r2SCAN meta-GGA gives ZnV3 in Pm-3n a minimum optical phonon frequency ω_min at the Γ point (imaginary modes negative) of 106.0 1/cm.